cubic NaBaCdSb (F-43m) | PET-OMat-S+D3(BJ) (machine-learned potential) | shear modulus (Hill average): 10.87 GPa | Young's modulus (Hill average): 28.66 GPa | elastic constant C11: 41.60 GPa | elastic constant C12: 18.52 GPa | elastic constant C44: 10.45 GPa | Poisson's ratio (Hill average): 0.318
rhombohedral Y3Co7Ru2 (R-3m) | MACE-MPA-0 (machine-learned potential) | shear modulus (Hill average): 42.00 GPa | Young's modulus (Hill average): 114.2 GPa | elastic constant C11: 197.7 GPa | elastic constant C12: 108.7 GPa | elastic constant C13: 97.06 GPa | elastic constant C33: 219.8 GPa
hexagonal Cs4RbKSb2 (P-6m2) | PET-MAD-S 1.6 (machine-learned potential) | shear modulus (Hill average): 7.45 GPa | Young's modulus (Hill average): 17.99 GPa | elastic constant C11: 24.12 GPa | elastic constant C12: 6.32 GPa | elastic constant C13: 3.65 GPa | elastic constant C33: 18.10 GPa
monoclinic Sr2LuSbO6 (C2/m) | MACE-MPA-0 (machine-learned potential) | shear modulus (Hill average): 75.77 GPa | Young's modulus (Hill average): 192.0 GPa | Poisson's ratio (Hill average): 0.267 | longitudinal speed of sound in a polycrystal: 5.953 km/s | transverse speed of sound in a polycrystal: 3.358 km/s | elastic Debye temperature: 461.0 K
cubic Rb2PdH6 (Fm-3m) | LDA+SOC | shear modulus (Hill average): 7.80 GPa | Young's modulus (Hill average): 20.50 GPa | elastic constant C11: 28.05 GPa | elastic constant C12: 13.41 GPa | elastic constant C44: 8.14 GPa
cubic TaW2Pt (Fm-3m) | PET-OMat-S (machine-learned potential) | shear modulus (Hill average): 42.22 GPa | Young's modulus (Hill average): 119.6 GPa | elastic constant C11: 241.4 GPa | elastic constant C12: 237.7 GPa | elastic constant C44: 131.8 GPa | Poisson's ratio (Hill average): 0.417
orthorhombic Ca2MgCo2 (Immm), in the Ca2MgRh2 lattice | PET-OMat-S (machine-learned potential) | shear modulus (Hill average): 20.48 GPa | Young's modulus (Hill average): 50.90 GPa | Poisson's ratio (Hill average): 0.243 | longitudinal speed of sound in a polycrystal: 4.221 km/s | transverse speed of sound in a polycrystal: 2.461 km/s | elastic Debye temperature: 290.8 K
triclinic In3Al3P2Sb3As (P1) | MACE-MPA-0 (machine-learned potential) | shear modulus (Hill average): 25.09 GPa | Young's modulus (Hill average): 65.76 GPa | Poisson's ratio (Hill average): 0.311 | Vickers hardness (empirical estimate): 3.788 GPa | longitudinal speed of sound in a polycrystal: 4.482 km/s | transverse speed of sound in a polycrystal: 2.348 km/s